c-elemental silicon, sulfur-aluminum pair (SSi–AlSi), charge 0, spin 1/2, about Cs symmetry, nucleus: Si with 1 S at 2.30 Å and 3 Si at 2.34 to 2.38 Å, 4.16 Å from the atom with the most spin, mean of 2 alike
functional: PBEsol on HSE06 geometries
net spin on the atom (in its Voronoi cell): 0.046 electrons

beta-carborundum, interstitial carbon (C_i), 3C polytype, charge +1, spin 1/2, about D2 symmetry, nucleus: Si with 4 C at 1.87 to 1.90 Å, 3.08 Å from the atom with the most spin, mean of 4 alike
functional: PBEsol on HSE06 geometries
net spin on the atom (in its Voronoi cell): 0.001 electrons

HfO2 [Pca21], C on O's site, charge +3, spin 1/2, on the O site with 4 Hf at a mean 2.18 Å, about C1 symmetry, nucleus: C with 2 O at 1.39 Å and 3 Hf at 2.25 to 2.74 Å, part of the defect and with the most spin
functional: r2SCAN on HSE06 geometries
remark: the electron may be partly the host's own
net spin on the atom (in its Voronoi cell): 0.575 electrons

beta-trisilicon tetranitride, phosphorus atom occupying a silicon lattice site (PSi), charge -2, spin 1/2, about C1 symmetry, nucleus: Si with 4 N at 1.72 to 1.75 Å, 2.89 Å from the atom with the most spin, mean of 2 alike
functional: PBEsol on HSE06 geometries
remark: this charge is never the stable one
net spin on the atom (in its Voronoi cell): 0.014 electrons